Calculations on Cu(100) + 7.9 F/nm² (adsorbed on the bare surface) (simulation cell with a 1.01 nm² cross-section parallel to the surface) with r2SCAN+rVV10 (remark: from a provisional projection) yield a baseline mean ICOHP per surviving Cu–Cu back bond, prior to modification, surface Cu that goes on to bond 1 added F of -0.91 eV and an ICOHP_avg,after of retained Cu–Cu back bonds for surface Cu coordinated by 1 added F of -0.79 eV.